Crystal & Case & Theory & Remark & Result \\
\hline
Ge–Si bond cleavage in Ge(SiH₃)₂(OH)-SiH₃ (a cluster model of SiGe) by aqueous F⁻ in the presence of NH₄⁺ & explicit solvation by 3 extra waters, 1 molar etchant in preassociated form, direct channel, not via an adduct & r2SCAN-D4/SMD//B3LYP-D4 & this method missed its lab check & Gibbs free energy of the reactant complex relative to the separated reactants at 25 °C 20.9 kJ/mol; Gibbs free energy of the intermediate (bond cleaved, new group on the central atom) relative to the separated reactants at 25 °C 132.5 kJ/mol; G_rel of the 2nd TS (H transfer, 25 °C, reference: reactants at infinite separation) 124.9 kJ/mol; ΔG of the product complex vs. separated reactants (25 °C) 28.1 kJ/mol \\
aqueous-phase hydrolysis of the Si-O linkage by water in the Si(OH)₂F-OSi(OH)₃ cluster representing SiO₂ & no further explicit waters, etchant at 1 mol/L, associative path & LC-ωPBE-D3(BJ)/SMD//B3LYP-D4 & this method missed its lab check & Gibbs free energy of the reactant complex relative to the separated reactants at 25 °C 5.6 kJ/mol; ΔG‡(TS1) vs. separated reactants (Si–O formation, 25 °C) 46.1 kJ/mol; G(adduct intermediate) − G(separated reactants) at 25 °C 40.7 kJ/mol; free-energy change from the separated reactants to the second transition state (Si–O bond scission accompanied by hydrogen transfer) at 25 °C 132.0 kJ/mol; ΔG of the product complex vs. separated reactants (25 °C) 32.8 kJ/mol \\
the aqueous cleavage of the Ge-O bond of Ge(GeH3)2(OH)-OGeH3 (a cluster model of germanium's native oxide) by F⁻ & 3 further explicit waters, etchant at 1 mol/L, associative path & LC-ωPBE-D3(BJ)/SMD//B3LYP-D4 & this method missed its lab check & Gibbs free energy of the reactant complex relative to the separated reactants at 25 °C 31.4 kJ/mol; ΔG‡(TS1) vs. separated reactants (Ge–F formation, 25 °C) 53.4 kJ/mol; G(adduct intermediate) − G(separated reactants) at 25 °C 47.0 kJ/mol; free-energy change from the separated reactants to the second transition state (Ge–O bond scission accompanied by hydrogen transfer) at 25 °C 83.3 kJ/mol; ΔG of the product complex vs. separated reactants (25 °C) 63.6 kJ/mol \\
SiH₃-OH(aq) hydrolysis via Si–O scission & model with 3 extra explicit waters, reacting associatively in pure water & ωB97M-V/C-PCM//B3LYP-D4 & this method missed its lab check & Gibbs free energy of the reactant complex relative to the separated reactants at 25 °C 8.3 kJ/mol; G(adduct intermediate) − G(separated reactants) at 25 °C 101.2 kJ/mol; ΔG of the product complex vs. separated reactants (25 °C) 8.2 kJ/mol \\
the aqueous cleavage of the Si-H bond of SiH(SiH3)2-H (a cluster model of silicon) by HF & 4 further explicit waters, etchant at 1 mol/L, associative path & r2SCAN-D4/SMD//B3LYP-D4 & this method missed its lab check & Gibbs free energy of the reactant complex relative to the separated reactants at 25 °C 30.7 kJ/mol; G(adduct intermediate) − G(separated reactants) at 25 °C 75.7 kJ/mol; ΔG(separated reactants → TS2) at 25 °C (2 H transfers with Si–H bond breaking) 73.4 kJ/mol; ΔG of the product complex vs. separated reactants (25 °C) -22.2 kJ/mol \\
the aqueous cleavage of the Si-Si bond of SiH2F-SiH3 (a cluster model of silicon) by NH2O⁻ & 3 further explicit waters, etchant at 1 mol/L, associative path & LC-ωPBE-D3(BJ)/SMD//B3LYP-D4 & this method missed its lab check & Gibbs free energy of the reactant complex relative to the separated reactants at 25 °C 24.2 kJ/mol; ΔG of the first intermediate (adduct) vs. separated reactants at 25 °C -24.0 kJ/mol; ΔG of TS2 vs. separated reactants (Si–O formation, 25 °C) 17.6 kJ/mol; ΔG(separated reactants → adduct Int2) at 25 °C 8.1 kJ/mol; relative free energy of TS3 with respect to the isolated reactants (Si-Si bond scission, at 25 °C) 27.0 kJ/mol; relative Gibbs energy of IM3 at 25 °C (bond broken, new group bound to the center, separated reactants = 0) -11.6 kJ/mol \\
aqueous cleavage of the Si-O bond of Si(OH)₃-OSi(CH₃)₃ (a cluster model of a silylated oxide or low-k film) by water & model with 3 extra explicit waters, reacting associatively in pure water & LC-ωPBE-D3(BJ)/SMD//B3LYP-D4 & this method missed its lab check & Gibbs free energy of the reactant complex relative to the separated reactants at 25 °C 11.7 kJ/mol; ΔG of the first intermediate (adduct) vs. separated reactants at 25 °C 98.4 kJ/mol; ΔG(separated reactants → adduct Int2) at 25 °C 80.8 kJ/mol; ΔG of the product complex vs. separated reactants (25 °C) 27.3 kJ/mol \\
splitting of the Si–Si bond of the Si model cluster SiH₃-SiH₃ on reaction with the HF₂⁻ anion under aqueous conditions & 2 extra explicit H2O, [etchant] = 1 M, associative pathway & LC-ωPBE-D3(BJ)/SMD//B3LYP-D4 & this method missed its lab check & Gibbs free energy of the reactant complex relative to the separated reactants at 25 °C 29.7 kJ/mol; ΔG‡(TS1) vs. separated reactants (Si–F formation, 25 °C) 70.5 kJ/mol; ΔG of the first intermediate (adduct) vs. separated reactants at 25 °C 66.0 kJ/mol; ΔG(IM2) relative to isolated reactants (bond cleaved, new group on central atom, T = 25 °C) 114.2 kJ/mol; TS3 free energy relative to infinitely separated reactants (Si–F bond-forming step with 3 H transfers, T = 25 °C) 114.5 kJ/mol; ΔG of the product complex vs. separated reactants (25 °C) -67.7 kJ/mol \\